Simulation summary

Q: What does vdW-DF-cx give for Sn<sub>3</sub>S<sub>5</sub>Te [P31m]?
A: The theoretical band gap is 0.66 eV.

Q: What does r²SCAN give for Fe3Si [Fm-3m] (-1.2% uniaxial strain along [001])?
A: The theoretical band gap is 0.00 eV.
Experiment gives unstrained Fe3Si (Fm-3m) a band gap of 0 eV (metallic, no gap).

Task: estimate the r2SCAN+D3(BJ) result for C2H9N4O4Bi [Cc].
Answer: theoretical band gap 3.99 eV

Q: What does AM05 give for Be<sub>4</sub>FePb [F-43m]?
A: The theoretical band gap is 0.00 eV.

Q: What does HSE06 give for Co<sub>3</sub>Au<sub>3</sub>Sn<sub>2</sub> [P-4m2]?
A: The theoretical band gap is 0.00 eV.

Task: estimate the PBEsol result for CoIn<sub>6</sub> [P4/mmm] (+2% uniaxial strain parallel to [100]).
Answer: theoretical band gap 0.00 eV

Task: estimate the HSE06 result for Cs<sub>2</sub>SnPbSe<sub>6</sub> [P1] ((001) biaxial strain, ε = -1%) (remark: doubtful: it relaxed to a cell whose proportions differ from the given one's by over 8%).
Answer: theoretical band gap 1.41 eV

Task: estimate the HSEsol result for NiAgCu<sub>2</sub>In<sub>2</sub> [P3m1].
Answer: theoretical band gap 0.00 eV

Task: estimate the r²SCAN result for Co2Cu4Al [R3m].
Answer: theoretical band gap 0.00 eV

Q: What does HSE06 give for Ag<sub>7</sub>Cu<sub>3</sub> [C2/m]?
A: The theoretical band gap is 0.00 eV.

Task: estimate the r²SCAN result for SnPb<sub>5</sub>Se<sub>5</sub>Te [P2/m] (pressure: 3 GPa) (remark: doubtful: the gap is so narrow that the bands may be crossed or inverted).
Answer: theoretical band gap 0.02 eV

Q: What does HSE06+D3(BJ) give for C<sub>8</sub>H<sub>18</sub>N<sub>2</sub>O<sub>4</sub> [C2/m]?
A: The theoretical band gap is 6.79 eV.